Computed values

DFT (r2SCAN) run on BaP2Ti (R-3m), in the unit cell of BaHfP2 finished: nearest-neighbor distance averaged over all atoms = 2.790 Å, mean bond length between the Ti site and its 6 nearest neighbours = 2.638 Å
DFT-PBEsol run on Fe5In2Si (Fmmm), in the unit cell of Fe5Al2Si finished: nearest-neighbor distance averaged over all atoms = 2.360 Å, mean bond length between the In site and its 14 nearest neighbours = 2.639 Å